monoclinic hafnium(IV) oxide [P21/c], Ta_Hf-Sn_Hf, total spin moment of 0 μB in the +1 charge state and 1 μB in the 0 charge state, with a metastable structure in the 0 charge state | r2SCAN meta-GGA (remark: one charge is never the lowest (negative U); the host also self-traps holes; such barriers missed their lab check, and real ones can be far lower) | classical activation energy for hole capture at charge 0, from the CC diagram 1.56 eV | Eb (Marcus), hole capture, q = 0 2.18 eV
elemental silicon, S_Si-Ge_Si, net spin moment: 0 μB for charge +2, 1 μB for charge +1 | HSE06 hybrid DFT (remark: such barriers missed their lab check, and real ones can be far lower) | classical activation energy for hole capture at charge +1, from the CC diagram 0.41 eV